Crystal	Case	Method	Remark	ω_harm [cm-1]
a-InGaZnO₄ surface at a coverage of 6.9 OH/nm²	band of the twist of SiH2 bonded to N and O (one mode per cell) at the reacting site before the step O-H* + O-SiH2(NEt2)* → (O)2SiH2* + HNEt2 (earlier: SiH2(NEt2)2 binds at O-H and loses NEt2 as HNEt2), cell area 1.2 nm²	DFT (PBEsol)	such values missed their lab check in r2SCAN+rVV10; one small patch, and a learned potential made the glass	797